First-principles data

We ran RPBE on rescaled r²SCAN geometries on brittle cleavage along a (100) sheet of Se solutes occupying Mo lattice sites in molybdenum (Mo) in Im3̄m, cubic (2.52 Se atoms/nm² (1 per 4 primitive surface cells), charge-neutral supercell, cleaved between atomic layers 1.58 Å apart) (remark: not checked against measurements; may be of another magnetic state) and found that its change in unrelaxed cleavage energy per Se atom with respect to the pristine crystal is -3.04 eV, its ideal cleavage strength (rigid separation, estimated at the opening where the r2SCAN stress peaks) is 31.3 GPa and its relative shift of the maximum traction from the pure-crystal value, estimated at the opening of maximum traction in r2SCAN is -15.9 %.